{"compound": "Ag_Al at the Σ5 (310)[001] STGB of CsCl-type RuAl", "system": "substitutional at the most compressed Al site, one solute per 0.84 nm²", "method": "r2SCAN meta-GGA", "remark": "not checked against measurements", "E_seg relative to a substitutional site in bulk RuAl (negative if bound) [eV]": 0.15}